Simulation summary

- triclinic Nb$_{15}$Ni$_8$O$_{48}$W (P1): r2SCAN+U formation enthalpy -2.60 eV/atom
- tetragonal ordered Na$_{0.5}$Li$_{0.5}$MgSbO$_4$ (I-4): r2SCAN meta-GGA ρ$_{calc}$ 4.50 g/cm3, cohesive energy E$_c$ 4.52 eV/atom
- monoclinic As$_7$Ba$_2$Br (P2$_1$/m): r2SCAN, harmonic min. optical phonon freq. at Γ (DFT-r2SCAN, neg. if imag.) 28 cm-1, frequency of the top phonon branch at Γ at the r2SCAN level, ignoring LO-TO splitting 271 cm-1, softest cell-doubling zone-boundary phonon in r2SCAN (imaginary frequencies given as negative) 17 cm-1, r2SCAN imaginary soft-mode frequency (most negative value, 0 if none) 0 cm-1, highest phonon frequency calculated with r2SCAN 272 cm-1, phonon DOS centroid (r2SCAN) 131 cm-1
- orthorhombic zinc germanium dinitride (ZnGeN$_2$) (C222): HSE06 hybrid DFT calculated E$_g$ (direct) 2.87 eV, calculated fundamental gap including spin–orbit effects 2.87 eV, ρ$_{calc}$ 6.09 g/cm3, energy above the convex hull of competing phases 25 meV atom⁻¹ [experiment: ZnGeN2 (Pna21): band gap 3.4 eV (photoluminescence), band gap 3.3 eV (approximate value)]
- tetragonal Be$_6$Mg$_2$PoTe$_7$ (P-4m2): r2SCAN+rVV10 incompressibility 53 GPa
- monoclinic BeO$_6$V$_2$ (C2): HSE06 hybrid DFT calculated E$_g$ (direct) 4.07 eV
- orthorhombic CsDySe$_3$Zn (Cmcm), (010) surface plane: r2SCAN+rVV10 γ$_{surf}$ 0.39 J/m²
- Zn2Ti3O8 (P21/c): r2SCAN meta-GGA formation enthalpy -2.75 eV/atom
- orthorhombic AlCaGaO$_4$ (Imma): r2SCAN meta-GGA formation enthalpy -2.77 eV/atom
- LiIrO2 (R-3m): HSE06 hybrid DFT calculated VBM–CBM gap 3.29 eV
- cubic OScZr$_3$ (Pm-3m), (100) surface plane: r2SCAN meta-GGA γ$_{surf}$ 1.45 J/m²
- Ti2W2AlC3 (P63/mmc): DFT (PBEsol) net magnetic moment μ 0.00 μB/atom
- monoclinic O$_7$S$_2$Si$_4$ (C2): HSE06 hybrid DFT calculated VBM–CBM gap 3.31 eV
- orthorhombic CsRb$_2$SSe$_3$V (Pnma), (001) surface plane, slab: large: the study of adsorption in HSE06 (starting from r2SCAN+rVV10's structures) E$_{ads}$(H) from HSE06 -0.11 eV
- Ba2HfZrN4 (P4/nmm), (101) surface: r2SCAN meta-GGA γ$_{surf}$ 1.16 J/m²
- cubic Ba$_{26}$NO$_{26}$Tm (Fm-3m): DFT (PBEsol) volume per atom 20.4 Å³/atom
- monoclinic BaFGd$_7$O$_{15}$Sc$_8$ (Cm): HSE06 hybrid DFT calculated VBM–CBM gap 0.81 eV
- monoclinic Hf$_5$In$_5$Ru$_8$ (C2/m): r2SCAN meta-GGA ρ$_{calc}$ 11.75 g/cm3, energy above the convex hull of competing phases 75 meV atom⁻¹, cohesive energy E$_c$ 5.75 eV/atom, density of states at the Fermi level 0.34 per eV per atom
- K2ZrO2(O2) (Pbcn): an optimally tuned hybrid with spin-orbit coupling calculated VBM–CBM gap 7.60 eV
- triclinic Mo$_2$NiS$_{14}$W$_5$ (P1): r2SCAN+rVV10 volume per atom 17.5 Å³/atom
- cubic GaMn$_2$Nb (Fm-3m): OFR2 ρ$_{calc}$ 8.61 g/cm3, density of states at the Fermi level 0.76 per eV per atom
- monoclinic Bi$_5$Nb$_2$O$_{12}$ (C2/m): r2SCAN meta-GGA net magnetic moment μ 0.00 μB/atom
- monoclinic Ir$_{23}$La$_6$Nd$_4$ (C2/m), (201) surface plane, slab: large: RPBE RPBE adsorption energy of N -0.96 eV, RPBE adsorption energy of O -0.72 eV, nitrogen adsorption energy minus oxygen adsorption energy calculated with the RPBE functional -0.24 eV
- orthorhombic CsCuHfSSe$_2$ (Cmcm): r2SCAN meta-GGA calculated VBM–CBM gap 0.79 eV